Relaxed structures from a DFT study of an O vacancy near the interface of orthorhombic HfO2(100) on amorphous Al2O3

They can include metastable forms and reference structures, such as a clean host or a free molecule. Learned potentials proposed many of the starting structures, and made any amorphous part.

A periodic cell (Al54Hf50O180, charge +1, net moment 1 μB), relaxed in r2SCAN:
284
Lattice="11.2608 0 0 0.0512 11.2991 0 0 0 24.4026" pbc="T T T"
O 7.087 3.956 0.026
O 6.169 1.586 0.086
O 3.613 8.159 0.126
O 7.462 8.696 0.134
O 4.502 10.725 0.097
O 1.387 3.417 0.164
O 4.663 4.466 0.234
O 8.586 6.11 0.158
O 10.058 10.056 0.366
O 8.947 2.18 0.49
O 11.091 6.469 0.519
O 1.833 10.97 0.531
Hf 6.409 11.06 0.952
Hf 1.903 1.678 1.136
Hf 8.823 4.246 1.137
Hf 4.13 6.371 1.06
Hf 11.062 8.338 1.221
Hf 1.066 5.075 1.414
Hf 9.843 0.627 1.548
Hf 5.517 3.029 1.459
Hf 7.52 7.199 1.508
Hf 3.253 9.704 1.478
O 3.768 1.797 1.821
O 8.156 10.896 1.969
O 10.599 4.029 2.068
O 1.547 8.555 2.069
O 5.905 6.145 2.222
O 9.429 7.903 2.402
O 0.435 1.143 2.487
O 7.3 3.402 2.543
O 2.804 5.623 2.514
O 5.1 10.175 2.466
O 6.055 1.199 2.679
O 3.864 7.96 2.723
O 1.633 3.379 2.761
O 8.342 5.646 2.779
O 10.563 10.22 2.83
O 0.401 6.355 3.122
O 7.097 8.502 3.128
O 2.664 10.874 3.15
O 9.377 1.752 3.223
O 4.881 3.915 3.232
Hf 4.345 0.635 3.716
Hf 8.794 9.623 3.693
Hf 11.113 2.884 3.765
Hf 6.58 5.106 3.849
Hf 2.121 7.397 3.777
Hf 7.534 1.83 4.068
Hf 3.065 4.066 4.106
Hf 9.852 6.337 4.067
Hf 5.319 8.614 4.088
Hf 0.815 10.851 4.096
O 3.161 1.998 4.622
O 0.946 8.807 4.646
O 7.691 11.055 4.622
O 9.959 4.302 4.66
O 5.429 6.566 4.696
O 0.147 1.285 5.117
O 2.405 5.81 5.118
O 9.181 8.075 5.074
O 4.673 10.359 5.112
O 6.908 3.527 5.176
O 5.773 1.294 5.34
O 1.298 3.534 5.379
O 8.058 5.805 5.36
O 3.542 8.086 5.36
O 10.319 10.328 5.398
O 8.787 2.014 5.833
O 11.065 6.539 5.821
O 6.579 8.814 5.821
O 2.066 11.038 5.847
O 4.308 4.27 5.851
Hf 1.94 1.78 6.384
Hf 8.707 4.066 6.394
Hf 4.208 6.334 6.39
Hf 10.961 8.594 6.375
Hf 6.482 10.858 6.369
Hf 9.939 0.607 6.707
Hf 5.472 2.855 6.732
Hf 0.958 5.116 6.712
Hf 7.731 7.384 6.702
Hf 3.249 9.65 6.729
O 3.764 1.681 7.284
O 10.529 3.946 7.292
O 6.048 6.213 7.25
O 1.524 8.526 7.284
O 8.282 10.754 7.294
O 0.466 1.101 7.722
O 2.733 5.63 7.701
O 9.5 7.913 7.744
O 7.246 3.391 7.76
O 5.048 10.152 7.784
O 6.13 1.128 7.998
O 1.609 3.358 8.021
O 8.419 5.633 7.966
O 3.891 7.904 7.973
O 10.619 10.144 7.993
O 9.374 1.731 8.483
O 4.893 3.941 8.489
O 0.387 6.241 8.454
O 7.158 8.455 8.465
O 2.696 10.734 8.503
Hf 4.377 0.564 9.015
Hf 11.067 2.837 9.02
Hf 6.598 5.124 8.992
Hf 2.116 7.348 8.98
Hf 8.827 9.664 9.04
Hf 3.084 3.989 9.34
Hf 9.843 6.355 9.33
Hf 0.827 10.76 9.276
Hf 7.571 1.832 9.399
Hf 5.366 8.535 9.381
O 5.337 6.488 9.815
O 3.178 1.939 9.907
O 0.925 8.746 9.902
O 7.684 11.097 9.95
O 10.019 4.322 9.981
O 2.418 5.71 10.224
O 0.177 1.18 10.287
O 6.948 3.561 10.359
O 9.253 8.082 10.395
O 8.015 5.846 10.52
O 4.716 10.297 10.492
O 3.497 8.029 10.632
O 10.262 10.376 10.592
O 5.711 1.318 10.665
O 1.294 3.448 10.685
O 6.714 8.837 11.018
O 8.83 2.012 11.158
O 4.316 4.221 11.211
O 11.054 6.576 11.181
O 2.079 10.864 11.179
Hf 1.872 1.545 11.482
Hf 8.592 4.137 11.626
Hf 4.081 6.255 11.592
Hf 11.006 8.705 11.616
Hf 6.495 10.81 11.667
Hf 0.793 5.02 11.861
Hf 7.844 7.377 11.935
Hf 9.97 0.596 12.124
Hf 5.34 2.731 12.145
Hf 3.381 9.515 12.079
O 5.885 6.758 12.335
O 10.405 4.069 12.636
O 3.411 1.938 12.707
O 2.354 5.882 12.709
O 8.389 10.618 12.656
O 1.478 8.493 12.768
O 0.404 1.602 12.905
O 7.082 3.401 12.947
O 8.333 5.681 13.078
O 9.643 8.053 13.099
O 11.043 10.3 13.09
O 6.116 0.932 13.162
O 5.194 9.783 13.179
O 3.803 7.685 13.378
O 7.364 8.207 13.823
O 9.382 1.917 13.895
Al 10.916 2.916 13.913
O 1.366 3.836 13.882
Al 5.607 7.759 13.858
O 2.843 10.402 13.874
Al 2.098 7.149 13.98
Al 8.65 9.473 14.04
Al 2.888 2.842 14.139
O 4.417 3.732 14.108
Al 1.174 9.877 14.167
Al 7.881 2.701 14.332
O 0.316 6.329 14.427
Al 7.685 5.705 14.713
Al 10.142 7.322 14.699
Al 6.369 0.334 14.788
O 5.938 6.043 14.786
Al 4.196 9.917 14.965
Al 4.519 5.099 15.143
O 7.752 10.517 15.227
Al 0.912 4.897 15.33
O 2.796 5.815 15.291
O 1.594 8.371 15.276
O 8.06 4.108 15.406
O 10.01 9.006 15.379
O 6.938 1.816 15.477
O 2.33 2.093 15.531
O 5.221 8.469 15.46
O 10.751 3.81 15.57
O 0.765 10.923 15.628
O 8.909 6.563 15.724
O 5.041 11.292 15.769
Al 1.638 0.899 16.492
O 3.223 9.918 16.503
Al 10.962 9.914 16.582
Al 9.326 3.951 16.651
O 4.396 4.882 16.936
Al 2.207 8.628 16.928
Al 8.16 10.27 16.924
Al 6.101 8.109 16.952
Al 2.881 5.762 17.123
Al 7.265 1.991 17.168
O 1.176 5.225 17.159
O 9.014 2.307 17.291
O 7.839 8.588 17.291
O 6.614 6.431 17.417
O 9.76 10.847 17.433
Al 4.329 10.974 17.45
Al 8.536 6.857 17.637
O 7.222 0.294 17.725
O 0.446 1.377 17.74
O 2.794 0.672 17.837
O 3.093 7.349 17.786
O 0.729 9.126 17.814
O 6.388 3.217 17.922
Al 5.889 4.856 17.897
O 5.342 9.388 17.867
O 8.963 5.064 17.973
Al 10.042 1.179 18.229
O 10.325 7.118 18.271
Al 0.24 5.808 18.568
O 5.005 0.177 19.057
Al 1.633 1.121 19.142
Al 0.075 8.284 19.311
Al 6.903 0.112 19.453
O 1.314 6.896 19.477
Al 5.012 9.333 19.564
O 1.653 2.886 19.696
O 5.694 4.974 19.66
O 7.926 6.802 19.705
O 10.142 2.152 19.764
O 10.806 4.748 19.774
Al 3.041 7.474 19.825
O 3.206 9.303 19.785
O 8.76 0.21 19.95
Al 8.995 5.156 19.944
O 4.933 7.553 19.857
O 0.522 11.162 19.961
O 9.812 8.873 20.138
Al 3.045 3.867 20.222
O 6.768 1.638 20.327
O 4.425 2.813 20.275
O 8.036 3.738 20.279
Al 6.235 6.489 20.319
Al 4.417 1.071 20.449
Al 0.077 3.219 20.413
Al 6.213 3.394 20.432
O 6.48 9.975 20.35
O 2.718 0.622 20.519
Al 8.547 2.021 20.61
Al 10.201 10.575 20.637
Al 2.024 10.279 20.75
O 0.881 8.876 20.93
Al 8.861 7.685 21.138
O 9.273 5.987 21.559
O 3.025 7.215 21.776
O 2.525 4.31 21.907
O 4.993 0.303 21.954
O 6.36 6.253 22.049
O 0.229 2.767 22.108
O 7.714 8.691 22.053
Al 6.329 10.269 22.101
O 6.163 3.512 22.249
O 8.696 2.086 22.374
O 0.469 6.348 22.412
Al 0.277 8.107 22.396
O 2.762 10.111 22.408
O 10.293 10.546 22.381
O 5.273 8.889 22.537
Al 2.131 5.917 22.623
Al 3.576 8.573 22.824
Al 1.8 2.999 22.908
O 9.834 7.98 22.897
Al 3.65 0.17 23.125
Al 6.548 7.764 23.108
Al 10.02 6.001 23.292
O 2.751 1.634 23.4
Al 7.234 2.487 23.358
Al 10.144 2.477 23.408
Al 6.005 4.969 23.382
Al 8.817 9.563 23.41
O 7.433 10.866 23.376
O 10.004 4.228 23.767
O 0.841 8.92 23.814
Al 0.286 10.666 23.801
O 11.123 1.119 24.214
O 2.424 5.841 24.344
O 5.882 6.662 24.313

A periodic cell (Al54Hf50O180, charge +2), relaxed in r2SCAN:
284
Lattice="11.2608 0 0 0.0512 11.2991 0 0 0 24.4026" pbc="T T T"
O 7.084 3.945 0.018
O 6.129 1.585 0.071
O 3.604 8.139 0.136
O 7.507 8.64 0.12
O 4.496 10.716 0.111
O 4.666 4.454 0.224
O 8.597 6.08 0.159
O 1.314 3.367 0.269
O 10.079 10.018 0.371
O 8.922 2.152 0.496
O 11.101 6.45 0.495
O 1.824 10.954 0.546
Hf 6.401 11.078 0.974
Hf 8.818 4.225 1.145
Hf 4.126 6.346 1.058
Hf 1.907 1.633 1.211
Hf 11.07 8.306 1.231
Hf 1.054 5.073 1.445
Hf 5.517 3.035 1.466
Hf 7.525 7.176 1.517
Hf 3.256 9.689 1.495
Hf 9.838 0.604 1.561
O 3.779 1.799 1.837
O 8.155 10.87 1.963
O 10.584 4.04 2.091
O 1.549 8.553 2.076
O 5.896 6.126 2.218
O 9.432 7.886 2.404
O 0.419 1.131 2.513
O 7.297 3.398 2.543
O 2.8 5.619 2.516
O 5.099 10.174 2.477
O 6.063 1.195 2.673
O 3.863 7.957 2.729
O 1.622 3.371 2.798
O 8.335 5.635 2.784
O 10.553 10.214 2.838
O 0.395 6.368 3.109
O 7.093 8.487 3.122
O 2.655 10.902 3.134
O 9.368 1.746 3.218
O 4.877 3.909 3.237
Hf 4.351 0.637 3.728
Hf 8.786 9.612 3.699
Hf 11.101 2.881 3.786
Hf 2.124 7.396 3.787
Hf 6.573 5.103 3.858
Hf 7.534 1.829 4.077
Hf 3.063 4.06 4.122
Hf 9.845 6.333 4.072
Hf 5.321 8.61 4.094
Hf 0.807 10.845 4.109
O 3.162 1.995 4.632
O 0.946 8.806 4.648
O 7.686 11.052 4.617
O 9.956 4.303 4.672
O 5.425 6.565 4.697
O 0.138 1.282 5.13
O 2.398 5.807 5.12
O 9.176 8.069 5.075
O 4.667 10.357 5.113
O 6.904 3.526 5.18
O 5.771 1.292 5.338
O 1.293 3.529 5.394
O 8.054 5.803 5.363
O 3.539 8.084 5.36
O 10.314 10.323 5.401
O 8.785 2.013 5.832
O 11.064 6.538 5.816
O 6.579 8.815 5.819
O 2.063 11.037 5.845
O 4.306 4.271 5.856
Hf 1.936 1.778 6.392
Hf 8.701 4.067 6.402
Hf 4.202 6.334 6.395
Hf 10.957 8.591 6.378
Hf 6.479 10.858 6.371
Hf 9.936 0.605 6.711
Hf 5.469 2.854 6.736
Hf 0.951 5.115 6.718
Hf 7.725 7.382 6.704
Hf 3.245 9.65 6.729
O 3.762 1.682 7.285
O 10.521 3.949 7.301
O 6.043 6.214 7.252
O 1.52 8.526 7.281
O 8.277 10.754 7.29
O 0.463 1.1 7.73
O 2.728 5.629 7.702
O 9.494 7.913 7.744
O 7.242 3.39 7.765
O 5.045 10.152 7.783
O 6.128 1.127 7.993
O 1.602 3.358 8.024
O 8.411 5.632 7.969
O 3.887 7.904 7.968
O 10.615 10.144 7.992
O 9.37 1.732 8.484
O 4.89 3.94 8.49
O 0.379 6.246 8.451
O 7.153 8.456 8.465
O 2.692 10.734 8.5
Hf 4.37 0.568 9.011
Hf 11.062 2.838 9.023
Hf 6.59 5.126 8.995
Hf 2.108 7.353 8.974
Hf 8.822 9.669 9.035
Hf 3.079 3.989 9.338
Hf 9.834 6.362 9.325
Hf 0.822 10.767 9.276
Hf 7.565 1.837 9.395
Hf 5.359 8.539 9.374
O 5.33 6.492 9.813
O 3.17 1.938 9.903
O 0.914 8.751 9.898
O 7.679 11.102 9.945
O 10.027 4.331 9.993
O 2.405 5.713 10.219
O 0.166 1.185 10.295
O 6.944 3.565 10.364
O 9.24 8.088 10.394
O 8.012 5.848 10.522
O 4.708 10.302 10.49
O 3.484 8.034 10.616
O 10.251 10.384 10.587
O 5.707 1.323 10.653
O 1.293 3.447 10.683
O 6.699 8.842 11.021
O 8.827 2.022 11.158
O 4.31 4.231 11.205
O 11.043 6.589 11.17
O 2.064 10.867 11.172
Hf 1.869 1.551 11.486
Hf 8.596 4.142 11.629
Hf 4.071 6.261 11.582
Hf 10.99 8.713 11.604
Hf 6.493 10.819 11.656
Hf 0.781 5.034 11.831
Hf 7.832 7.38 11.928
Hf 9.967 0.606 12.116
Hf 5.344 2.742 12.125
Hf 3.374 9.522 12.055
O 5.878 6.76 12.332
O 10.421 4.084 12.648
O 8.38 10.622 12.647
O 3.42 1.951 12.688
O 2.336 5.868 12.703
O 1.461 8.496 12.76
O 0.396 1.609 12.908
O 7.078 3.416 12.939
O 8.34 5.693 13.077
O 9.633 8.059 13.101
O 11.021 10.3 13.087
O 6.119 0.945 13.15
O 5.188 9.795 13.182
O 3.79 7.695 13.336
Al 5.586 7.78 13.84
O 7.355 8.203 13.839
O 2.828 10.414 13.848
O 9.372 1.943 13.905
Al 10.914 2.923 13.924
O 1.384 3.794 13.972
Al 2.094 7.156 13.956
Al 8.649 9.476 14.025
O 4.426 3.727 14.123
Al 1.163 9.871 14.139
Al 2.915 2.805 14.157
Al 7.865 2.724 14.331
O 0.315 6.342 14.434
Al 7.663 5.747 14.697
Al 10.13 7.32 14.695
Al 6.382 0.347 14.769
O 5.919 6.073 14.785
Al 4.194 9.956 14.926
Al 4.522 5.105 15.134
O 2.82 5.865 15.244
O 7.767 10.536 15.214
Al 0.895 4.909 15.333
O 1.606 8.377 15.266
O 8 4.144 15.393
O 5.17 8.483 15.444
O 9.988 8.999 15.395
O 6.927 1.829 15.477
O 2.473 1.93 15.509
O 10.718 3.858 15.582
O 0.745 10.892 15.607
O 8.909 6.556 15.737
O 5.078 11.282 15.772
Al 1.746 0.763 16.464
O 3.173 10.022 16.463
Al 9.274 4.038 16.616
Al 10.95 9.906 16.58
O 4.369 4.937 16.95
Al 6.092 8.125 16.912
Al 2.207 8.684 16.902
Al 8.174 10.29 16.902
Al 2.886 5.876 17.029
Al 7.251 2.016 17.164
O 9.002 2.367 17.218
O 1.225 5.24 17.155
O 7.831 8.618 17.29
O 6.603 6.466 17.403
O 9.769 10.88 17.437
Al 4.362 10.972 17.439
Al 8.518 6.882 17.65
O 7.266 0.315 17.745
O 0.503 1.328 17.663
O 3.082 7.418 17.779
O 0.731 9.142 17.825
O 5.304 9.372 17.839
O 2.837 0.654 17.901
O 6.376 3.239 17.93
Al 5.884 4.889 17.886
O 8.894 5.089 17.982
Al 10.085 1.265 18.054
O 10.357 7.092 18.283
Al 0.271 5.779 18.573
O 5.037 0.106 19.062
Al 1.627 1.133 19.091
Al 0.103 8.255 19.308
Al 6.982 0.04 19.465
O 1.372 6.839 19.489
Al 5.014 9.378 19.546
O 1.538 2.897 19.604
O 5.737 5.035 19.64
O 10.101 2.067 19.682
O 10.765 4.717 19.736
O 7.927 6.848 19.701
O 3.213 9.409 19.802
Al 8.967 5.16 19.924
Al 3.016 7.578 19.883
O 4.888 7.595 19.872
O 0.639 11.214 20.044
O 8.708 0.139 20.116
O 9.867 8.878 20.138
O 4.524 2.844 20.23
O 6.706 1.603 20.305
O 8.06 3.692 20.262
Al 6.226 6.55 20.316
Al 11.244 3.183 20.382
Al 6.244 3.462 20.401
O 6.489 9.932 20.359
Al 4.717 1.099 20.455
O 2.843 0.995 20.608
Al 8.521 1.959 20.61
Al 2.899 2.941 20.679
Al 10.237 10.58 20.658
Al 2.036 10.313 20.801
O 0.948 8.846 20.917
Al 8.89 7.688 21.142
O 9.268 5.971 21.542
O 3.027 7.19 21.79
O 5.058 0.284 21.99
O 2.462 4.117 21.956
O 6.372 6.261 22.038
O 0.157 2.7 22.079
O 7.736 8.693 22.058
Al 6.382 10.221 22.123
O 6.165 3.521 22.226
O 8.649 2.056 22.369
O 0.49 6.295 22.383
Al 0.319 8.063 22.394
O 2.802 10.15 22.4
O 10.361 10.532 22.389
Al 2.147 5.827 22.601
O 5.286 8.872 22.561
Al 3.585 8.568 22.845
O 9.865 7.957 22.866
Al 1.631 2.94 23.045
Al 3.692 0.203 23.142
Al 6.569 7.745 23.119
Al 10.023 5.966 23.284
O 2.721 1.633 23.409
Al 10.077 2.426 23.421
Al 7.198 2.483 23.352
Al 6.01 4.971 23.379
Al 8.836 9.534 23.435
O 7.455 10.84 23.415
O 10 4.187 23.757
O 0.878 8.893 23.804
Al 0.306 10.641 23.82
O 11.11 1.101 24.219
O 2.425 5.776 24.325
O 5.882 6.644 24.31

A periodic cell (Al54Hf50O180), relaxed in r2SCAN:
284
Lattice="11.2608 0 0 0.0512 11.2991 0 0 0 24.4026" pbc="T T T"
O 7.09 3.956 0.011
O 6.174 1.59 0.082
O 1.393 3.429 0.125
O 3.611 8.167 0.122
O 7.46 8.702 0.135
O 4.5 10.741 0.09
O 4.666 4.471 0.231
O 8.586 6.113 0.158
O 10.056 10.059 0.368
O 8.967 2.186 0.505
O 11.092 6.47 0.52
O 1.833 10.976 0.528
Hf 6.412 11.061 0.94
Hf 4.128 6.377 1.048
Hf 1.9 1.691 1.105
Hf 8.825 4.245 1.13
Hf 11.062 8.338 1.216
Hf 1.073 5.074 1.392
Hf 9.849 0.63 1.546
Hf 5.518 3.032 1.452
Hf 7.519 7.201 1.502
Hf 3.253 9.713 1.468
O 3.764 1.802 1.808
O 8.155 10.904 1.969
O 10.604 4.035 2.062
O 1.547 8.562 2.064
O 5.905 6.145 2.216
O 9.428 7.908 2.4
O 0.444 1.15 2.479
O 7.301 3.404 2.535
O 2.804 5.628 2.501
O 5.102 10.178 2.458
O 6.053 1.205 2.677
O 1.638 3.386 2.745
O 3.865 7.965 2.718
O 8.344 5.649 2.777
O 10.564 10.226 2.834
O 0.403 6.362 3.116
O 7.097 8.506 3.124
O 9.383 1.756 3.225
O 4.883 3.918 3.226
O 2.668 10.87 3.151
Hf 4.345 0.639 3.71
Hf 8.793 9.627 3.689
Hf 11.12 2.89 3.755
Hf 6.583 5.11 3.843
Hf 2.121 7.404 3.769
Hf 7.537 1.832 4.063
Hf 3.067 4.072 4.097
Hf 9.856 6.343 4.061
Hf 5.319 8.621 4.082
Hf 0.819 10.858 4.093
O 3.164 2.004 4.616
O 0.949 8.814 4.644
O 7.694 11.06 4.62
O 9.966 4.307 4.655
O 5.432 6.573 4.689
O 0.152 1.293 5.112
O 2.41 5.816 5.105
O 9.185 8.081 5.07
O 4.677 10.365 5.107
O 6.913 3.531 5.167
O 5.777 1.298 5.341
O 1.304 3.541 5.371
O 8.062 5.81 5.357
O 3.545 8.093 5.356
O 10.325 10.335 5.402
O 8.79 2.018 5.831
O 4.313 4.276 5.842
O 11.069 6.547 5.816
O 6.582 8.821 5.817
O 2.072 11.046 5.845
Hf 1.943 1.788 6.383
Hf 8.711 4.071 6.391
Hf 4.212 6.341 6.384
Hf 10.964 8.602 6.377
Hf 6.486 10.864 6.371
Hf 9.942 0.614 6.709
Hf 5.475 2.861 6.73
Hf 0.96 5.123 6.707
Hf 7.736 7.391 6.701
Hf 3.253 9.657 6.729
O 6.054 6.219 7.242
O 3.766 1.69 7.285
O 10.533 3.95 7.288
O 1.527 8.535 7.281
O 8.284 10.762 7.294
O 0.47 1.108 7.718
O 7.249 3.397 7.75
O 2.733 5.639 7.681
O 9.505 7.92 7.742
O 5.05 10.161 7.78
O 6.131 1.136 8.004
O 1.613 3.366 8.017
O 8.426 5.639 7.963
O 3.897 7.911 7.969
O 10.621 10.153 7.998
O 0.391 6.247 8.449
O 9.377 1.738 8.485
O 4.898 3.951 8.482
O 7.162 8.463 8.46
O 2.699 10.74 8.503
Hf 4.381 0.569 9.025
Hf 11.073 2.844 9.023
Hf 6.608 5.13 8.989
Hf 2.123 7.352 8.978
Hf 8.83 9.671 9.049
Hf 3.093 3.985 9.34
Hf 9.85 6.36 9.336
Hf 0.832 10.764 9.285
Hf 7.575 1.833 9.408
Hf 5.371 8.541 9.384
O 5.348 6.494 9.808
O 3.177 1.94 9.91
O 0.929 8.749 9.902
O 10.025 4.326 9.983
O 7.681 11.1 9.953
O 2.442 5.712 10.196
O 0.186 1.188 10.283
O 6.967 3.57 10.345
O 9.256 8.088 10.392
O 8.023 5.852 10.517
O 4.72 10.303 10.487
O 3.505 8.034 10.628
O 10.267 10.382 10.601
O 5.71 1.331 10.682
O 1.297 3.456 10.687
O 6.718 8.842 11.014
O 8.832 2.008 11.165
O 4.326 4.217 11.206
O 11.052 6.577 11.178
O 2.083 10.871 11.185
Hf 1.869 1.551 11.495
Hf 8.586 4.14 11.631
Hf 4.082 6.254 11.587
Hf 11.012 8.706 11.624
Hf 6.487 10.815 11.68
Hf 0.777 5.013 11.878
Hf 7.843 7.381 11.937
Hf 9.968 0.6 12.149
Hf 3.381 9.509 12.092
Hf 5.324 2.736 12.185
O 5.887 6.756 12.327
O 10.387 4.065 12.643
O 3.408 1.942 12.721
O 2.345 5.904 12.66
O 8.387 10.622 12.668
O 1.486 8.492 12.765
O 0.401 1.607 12.909
O 7.09 3.386 12.95
O 8.309 5.68 13.079
O 9.638 8.053 13.096
O 11.049 10.296 13.096
O 6.106 0.928 13.179
O 5.19 9.791 13.165
O 3.808 7.682 13.381
O 1.366 3.845 13.849
O 7.357 8.206 13.819
O 9.396 1.916 13.913
Al 10.933 2.939 13.934
Al 5.608 7.722 13.871
O 2.845 10.39 13.89
Al 2.103 7.111 13.999
Al 2.885 2.873 14.141
O 4.412 3.761 14.116
Al 8.644 9.467 14.05
Al 1.178 9.855 14.177
Al 7.886 2.69 14.341
O 0.302 6.314 14.403
Al 7.656 5.694 14.719
Al 10.141 7.307 14.696
Al 6.351 0.321 14.806
O 5.903 6.032 14.788
Al 4.186 9.884 14.984
Al 4.42 5.146 15.185
O 2.734 5.79 15.231
O 7.748 10.512 15.238
O 1.576 8.353 15.272
O 8.072 4.102 15.403
Al 1.012 4.943 15.37
O 10.008 8.999 15.381
O 6.932 1.807 15.48
O 2.317 2.11 15.523
O 5.244 8.465 15.459
O 10.797 3.838 15.574
O 0.77 10.917 15.623
O 8.894 6.558 15.714
O 5.02 11.269 15.78
Al 1.634 0.903 16.474
O 3.231 9.824 16.526
Al 9.359 3.961 16.634
Al 10.989 9.889 16.585
O 4.402 4.862 16.946
Al 2.227 8.5 16.932
Al 8.179 10.261 16.931
Al 6.106 8.097 16.958
Al 7.284 1.984 17.166
O 1.18 5.214 17.212
O 9.034 2.305 17.253
O 7.842 8.583 17.295
O 6.633 6.42 17.402
O 9.783 10.833 17.441
Al 4.31 10.93 17.46
Al 8.538 6.848 17.629
O 7.251 0.29 17.733
O 0.455 1.388 17.719
Al 2.92 5.485 17.741
O 2.778 0.631 17.815
O 0.749 9.088 17.805
O 6.411 3.198 17.935
Al 5.911 4.839 17.877
O 3.1 7.259 17.853
O 5.351 9.37 17.886
O 8.971 5.054 17.968
Al 10.06 1.187 18.192
O 10.301 7.125 18.261
Al 0.205 5.807 18.578
O 5.003 0.193 19.036
Al 1.632 1.106 19.132
Al 0.063 8.289 19.306
Al 6.882 0.104 19.453
O 1.252 6.914 19.507
O 5.752 4.973 19.64
Al 5.002 9.296 19.578
O 10.119 2.122 19.746
O 1.631 2.837 19.703
O 7.933 6.797 19.706
O 10.787 4.731 19.787
Al 3.034 7.421 19.814
O 3.204 9.27 19.798
O 4.945 7.537 19.884
O 0.513 11.155 19.944
O 8.72 0.183 20.005
Al 8.985 5.139 19.951
Al 3.021 3.954 20.055
O 9.803 8.873 20.136
O 4.398 2.841 20.247
O 6.744 1.632 20.332
O 8.037 3.717 20.291
Al 6.248 6.478 20.319
Al 4.41 1.1 20.427
Al 0.065 3.191 20.396
Al 6.194 3.388 20.409
O 6.453 9.973 20.355
O 2.725 0.596 20.5
Al 8.532 1.996 20.613
Al 10.195 10.573 20.638
Al 2.026 10.266 20.74
O 0.86 8.897 20.944
Al 8.858 7.682 21.131
O 9.263 5.986 21.566
O 2.506 4.32 21.84
O 3.015 7.213 21.777
O 4.987 0.32 21.944
O 0.211 2.753 22.1
O 6.365 6.254 22.053
O 7.716 8.691 22.051
Al 6.314 10.283 22.097
O 6.143 3.517 22.236
O 8.684 2.081 22.383
O 0.462 6.346 22.42
Al 0.279 8.103 22.397
O 2.759 10.11 22.408
O 10.283 10.552 22.386
O 5.269 8.896 22.544
Al 2.127 5.899 22.595
Al 3.57 8.57 22.813
Al 1.808 3.008 22.85
O 9.835 7.982 22.902
Al 3.645 0.175 23.107
Al 6.547 7.771 23.102
Al 7.207 2.495 23.328
Al 10.019 6.002 23.284
O 2.741 1.637 23.383
Al 10.143 2.477 23.403
Al 6.001 4.972 23.372
Al 8.819 9.567 23.4
O 7.424 10.866 23.375
O 10.002 4.229 23.765
O 0.838 8.922 23.817
Al 0.283 10.667 23.795
O 11.126 1.119 24.213
O 2.43 5.844 24.325
O 5.882 6.67 24.312
